DFT results

Compound; Space group; Method; Result
AlCu₂O₇Sr₂Y; Ima2, orthorhombic; r²SCAN; "effective electron mass in the c direction 0.70 m_0; electron effective mass along the b axis 0.70 m_0"
CNiO₄; P2₁, monoclinic; r²SCAN+U; "mh* at 17° from [101̄] 7.8 m_0; hole eff. mass (b direction) 13 m_0; mh* (35° from a*) 17 m_0"
zinc manganese tin fluoride (ZnMnSnF₆); P3̄1c, trigonal; r²SCAN+U; "hole eff. mass (ab plane) 1.9 m_0; m*h,∥c 1.4 m_0"
strontium chromium tin oxide (Sr₂CrSnO₆); C2/m, monoclinic; r²SCAN+U; effective mass of electrons 2.30 m_0
indium niobium sulfide (In₂Nb₃S₆); R32, rhombohedral; r²SCAN+rVV10; average interband ε₂ between 800 and 2500 nm 3.6
TmSnGe; Cmcm; r²SCAN; "5d-projected local density of states at the Fermi level per eV per thulium atom 0.48; 5s-projected local density of states at the Fermi level per eV per tin atom 0.036; 5p-projected local density of states at the Fermi level per eV per tin atom 0.36; 4s-projected local density of states at the Fermi level per eV per germanium atom 0.028; 4p-projected local density of states at the Fermi level per eV per germanium atom 0.22"
Br₃H₂INp₂; P3m1, trigonal; r²SCAN+rVV10; effective mass of electrons 28.00 m_0
NbV₂Pd₆ intermetallic; C2/m, monoclinic; r²SCAN; "V–Pd nearest-neighbor distance 2.66 Å; Nb–Pd nearest-neighbor distance 2.69 Å"
calcium silver arsenide (CaAg₄As₂); R3̄m, rhombohedral; r²SCAN; "average Bader charge of Ca 1.45 e; average Bader charge of Ag 0.05 e; average Bader charge of As -0.82 e"
YIn2Bi; P4/mmm; r²SCAN+rVV10; "450 nm reflectance 65 %; 550 nm reflectance 69 %; 633 nm reflectance 71 %; 650 nm reflectance 71 %"
Zr₃Mo intermetallic; P4/mmm, tetragonal; r²SCAN; "abs. cross section per particle volume (small sphere in water, 400–700 nm) 14 μm²/μm³; abs. cross section per particle volume (small sphere in water, 700–1350 nm) 5.0 μm²/μm³"
yttrium bismuth indium oxide (YBi₂InO₆); P2₁/c, monoclinic; r²SCAN shifted to the HSE06 gap+SOC; "refractive index n along [010] at λ = 589 nm 2.38; refractive index n for 589 nm light polarised at 48° to the c axis 2.42; refractive index for 589 nm light polarised at an angle of 13° to the a-axis 2.46"